We ran r²SCAN+rVV10 on Ba₄InN [Cmcm] and found that its resistivity–mean free path product along the worst axis is 87.8 ×10⁻¹⁶ Ω m² and its current spin polarization is 64 %. We ran r2SCAN on Ag₂Zn₃Ga [P-1] and found that its resistivity–mean free path product along the worst axis is 13.4 ×10⁻¹⁶ Ω m².